We ran LAK on r2SCAN geometries on an In atom (bonded to 6 O; 3.93 Å from the defect) at interstitial H (charge +1; as a hydroxyl; nearest metals In at 2.6 Å, In at 2.7 Å, In at 2.7 Å, Zn at 2.8 Å and Ga at 3.2 Å) in a-In–Ga–Zn–O with cation ratio In:Ga:Zn = 2:1:1 (remark: such values missed their lab check, which had only other elements; a learned potential made the glass) and found that its quadrupole coupling C_Q of ¹¹⁵In is 198 MHz.

When Sb on Si's site next to Zn on Si's site in diamond cubic Si (space group Fd-3m) (charge 0, spin 1/2, about Cs symmetry, nucleus: Sb with 3 Si at 2.54 Å and 1 Zn at 2.57 Å, part of the defect, 3.91 Å from the atom with the most spin) is calculated with DD-PBE0 on HSE06 geometries (remark: probably depends on the cell's size), the quadrupole coupling eQVzz/h of ¹²¹Sb is 284 MHz and the net spin on the atom (in its Voronoi cell) is 0.005 electrons.